With SevenNet-l3i5 (machine-learned potential), we obtain for gamma-germanium nitride an energy relative to the P31c phase of 111.2 meV per atom.
Calculations on tin nitride (space group I$\bar{4}$3d, no. 220) with GGA-PBEsol yield an energy relative to the P31c phase of 4.21 meV per atom.
Calculations on β-silicon nitride (started as P63/m) with GGA-PBE yield an energy relative to the P31c phase of -0.02 meV per atom.